Task: estimate the optB86b-vdW on r²SCAN geometries result for molybdenum diffusing by the vacancy mechanism in ScAl [#221] (on the Al sublattice, in a pair with one Al vacancy) (remark: the same calculation in r2SCAN missed its lab check; the whole cell distorts, so it may depend on the cell's size; an upper bound).
Answer: activation energy for diffusion with a frozen-in vacancy concentration 2.91 eV

Q: What does PBEsol on r²SCAN geometries give for Ta migration by the vacancy mechanism in RhAl [Pm-3m] (on Rh's site, paired with a vacancy of Rh) (remark: the same calculation in r2SCAN missed its lab check; an upper bound)?
A: The activation energy for diffusion with a frozen-in vacancy concentration is 3.46 eV.